## monoclinic CuZnP2O7 in C2, monoclinic, neutral native Cu interstitial, supercell of 33 atoms
GAM results
net spin moment of the cell: 2 μB
largest spin moment on one atom: 0.461 μB

## AgNCO in P21/m, As substituting for O, 1 in 8
optB86b-vdW results
net spin moment of the cell: 0.933 μB
largest spin moment on one atom: 0.180 μB

## FrAg3S2 in P-3m1, Cl substituting for S, 1 in 12
PBEsol results
net spin moment of the cell: 1 μB
largest spin moment on one atom: 0.167 μB

## β-Li3PO4, N at the O position (site 3 of 3), 1 in every 16 substituted
LAK results
net spin moment of the cell: 1 μB
largest spin moment on one atom: 0.575 μB